Computed values

| Crystal | Symmetry | Case | Method | Result |
|---|---|---|---|---|
| orthorhombic Pt₂NiCu₉ | Cmmm, #65 | +1.5% biaxial strain in the (001) plane | DFT (r2SCAN) | lattice constant a 5.234 Å; lattice constant b 15.71 Å; lattice constant c 3.545 Å; density 11.63 g/cm³; mean distance to the nearest neighbour 2.538 Å; shortest distance from Cu to its first shell of neighbours 2.495 Å |
| rhombohedral InB₆Sb₇ | R3, #146 | - | HSEsol | mean electron mass 0.30 m_e |